First-principles data

| Compound | Space group | System | Theory | Longest distance from Ru to its first shell of neighbours [Å] | Strain normal to the (001) plane [%] |
|---|---|---|---|---|---|
| YRuCu | Imma | -1% biaxial strain in the (001) plane | DFT (r2SCAN) | 2.661 | 1.222 |